Calculated properties

| formula | system | theory | remark | length of the shortest adsorbate-to-surface N-Ta bond [angstrom] | length of the shortest adsorbate-to-surface Hf-N bond [angstrom] | largest change in hafnium-nitrogen bond length on adsorption [angstrom] | largest change in carbon-nitrogen bond length on adsorption [angstrom] | largest change in carbon-hydrogen bond length on adsorption [angstrom] |
|---|---|---|---|---|---|---|---|---|
| Hf(NMe2)4 adsorbed on bare cubic TaN(100), distorted | adsorbed without dissociation, 0.65/nm² | r²SCAN+rVV10 | the thin slab distorts; the surface is metastable, as it has a lower form | 2.30 | 2.06 | 0.261 | 0.027 | -0.012 |